Formula, Symmetry, System, Functional, Remark, Electron effective mass m* [m_0]
BaSrPCl, R3m, -, TM, -, 0.47
Rb2PdF3Cl, Amm2, -, DFT (PBEsol), doubtful, 2.04
Cd2Pb4Se3S3, P1, -, DFT (PBEsol), doubtful, 0.20
C16H30Si2, P-1, at 1 GPa, rVV10, doubtful, 4.61